Relaxed structures from a DFT study of Ca on Ga's site next to Sn on Ga's site in GaN (P63mc)

They can include metastable forms, forms that only their symmetry keeps from distorting, and reference structures, such as a clean host or a free molecule. Many lattices were held, and may come from another functional. Learned potentials proposed many of the starting structures, and made any amorphous part.

A supercell with the defect (1 Ca, 76 Ga, 78 N and 1 Sn atoms, charge +1, net moment 1 μB), relaxed in HSE06:
156
Lattice="11.1438 -2.7574 5.1846 -1.592 -8.2721 10.3692 6.3679 -5.5148 -10.3692" pbc="T T T"
N 7.966 -6.427 -8.4
Ga 6.366 -7.351 -7.787
N 6.35 -7.368 -5.848
N 9.576 -7.372 -5.845
N 12.739 -7.353 -5.803
N 4.76 -4.604 -5.834
Ga 6.363 -9.196 -5.177
Ga 7.96 -6.512 -5.202
Ga 4.776 -6.441 -5.194
Ga 11.141 -6.44 -5.184
N 7.96 -6.696 -3.31
N 6.171 -3.565 -3.268
N 9.576 -9.252 -3.229
N 6.335 -9.239 -3.229
N 12.74 -9.199 -3.233
N 15.919 -9.194 -3.234
N 4.768 -6.445 -3.239
N 11.136 -6.439 -3.228
N 3.116 -3.671 -3.24
Ca 8.075 -4.577 -2.783
Ga 4.707 -4.596 -2.652
Ga 4.76 -10.133 -2.586
Ga 7.95 -10.111 -2.595
Ga 11.161 -10.134 -2.591
Ga 14.331 -10.111 -2.593
Ga 6.355 -7.4 -2.606
Ga 9.554 -7.424 -2.597
Ga 12.739 -7.37 -2.593
Ga 15.916 -7.361 -2.594
N 4.691 -4.64 -0.671
N 6.367 -12.867 -0.631
N 4.773 -10.121 -0.632
N 7.958 -10.107 -0.636
N 11.154 -10.118 -0.64
N 14.327 -10.112 -0.642
N 3.169 -7.37 -0.645
N 6.363 -7.353 -0.641
N 9.564 -7.374 -0.641
N 12.73 -7.359 -0.644
N 11.17 -4.602 -0.631
N 3.182 -1.84 -0.638
N 8.051 -4.639 -0.522
Ga 4.778 -11.953 0.016
Ga 7.946 -11.938 0.009
Ga 11.149 -11.945 -0.004
Ga 14.335 -11.942 0.001
Ga 6.363 -9.195 -0.007
Ga 9.562 -9.207 -0.006
Ga 12.738 -9.195 -0.002
Ga 4.754 -6.483 -0.002
Ga 7.977 -6.484 0.019
Ga 11.143 -6.449 0.006
Ga 14.314 -6.436 -0.005
Ga 3.126 -3.675 0.001
Sn 6.366 -3.682 -0.01
Ga 1.589 -0.911 0.01
N 9.556 -14.712 1.942
N 11.15 -11.953 1.947
N 3.198 -9.189 1.949
N 6.366 -9.188 1.945
N 9.56 -9.194 1.946
N 4.776 -6.433 1.949
N 3.183 -3.681 1.947
N 4.781 -11.954 1.975
N 7.955 -11.95 1.974
N 14.323 -11.958 1.952
N 12.73 -9.197 1.951
N 7.952 -6.452 1.973
N 1.602 -6.428 1.95
N 11.121 -6.431 1.955
N 6.356 -3.674 2.045
N 9.563 -3.674 1.989
Ga 6.365 -12.87 2.626
Ga 9.565 -12.871 2.566
Ga 12.738 -12.868 2.592
Ga 4.785 -10.107 2.588
Ga 7.963 -10.092 2.562
Ga 11.145 -10.117 2.586
Ga 14.321 -10.119 2.583
Ga 3.184 -7.354 2.592
Ga 6.362 -7.358 2.6
Ga 9.547 -7.362 2.597
Ga 12.701 -7.361 2.587
Ga 1.589 -4.593 2.597
Ga 4.742 -4.616 2.628
Ga 7.987 -4.62 2.614
Ga 11.153 -4.6 2.609
Ga 3.19 -1.844 2.585
Ga 6.366 -1.808 2.632
N 9.586 -12.883 4.515
N 12.742 -12.878 4.542
N 1.6 -10.111 4.546
N 4.776 -10.09 4.536
N 7.97 -10.078 4.514
N 11.143 -10.116 4.542
N 12.711 -7.362 4.541
N 3.18 -7.344 4.541
N 9.549 -7.348 4.546
N 1.59 -4.592 4.546
N 14.329 -15.625 4.563
N 6.377 -12.866 4.632
N 6.365 -7.351 4.551
N 4.776 -4.607 4.561
N 7.964 -4.599 4.555
N 11.15 -4.595 4.558
Ga 8.019 -11.916 5.051
Ga 12.74 -14.708 5.196
Ga 11.164 -11.951 5.17
Ga 14.328 -11.961 5.181
Ga 4.721 -11.919 5.185
Ga 3.18 -9.177 5.181
Ga 6.371 -9.187 5.17
Ga 9.565 -9.178 5.173
Ga 12.731 -9.197 5.182
Ga 1.591 -6.427 5.188
Ga 4.773 -6.443 5.193
Ga 7.958 -6.437 5.188
Ga 11.133 -6.433 5.185
Ga 3.185 -3.688 5.196
Ga 6.37 -3.684 5.187
Ga 9.553 -3.678 5.189
N 8.341 -11.737 7.003
N 12.735 -14.707 7.144
N 11.2 -11.937 7.128
N 6.375 -9.197 7.132
N 9.592 -9.153 7.13
N 3.143 -9.139 7.132
N 4.78 -6.452 7.142
N 1.574 -6.428 7.138
N 7.963 -6.435 7.14
N 11.153 -6.427 7.133
Ga 4.726 -10.056 7.724
Ga 9.688 -12.908 7.81
Ga 12.777 -12.876 7.783
Ga 1.582 -10.109 7.769
Ga 11.166 -10.1 7.78
Ga 8 -9.989 7.806
Ga -0.005 -7.352 7.784
Ga 3.164 -7.323 7.779
Ga 6.37 -7.347 7.775
Ga 9.567 -7.319 7.783
N 7.961 -10.112 9.739
N 11.145 -10.111 9.73
N 4.773 -10.019 9.7
N 9.55 -7.358 9.73
N 3.174 -7.329 9.736
N 6.376 -7.344 9.727
Ga 8.014 -11.947 10.417
Ga 11.166 -11.943 10.383
Ga 6.393 -9.153 10.383
Ga 9.565 -9.186 10.382
Ga 3.15 -9.15 10.367
N 11.137 -11.945 12.329
N 6.366 -9.2 12.328
N 9.54 -9.208 12.328
Ga 7.961 -10.113 12.984
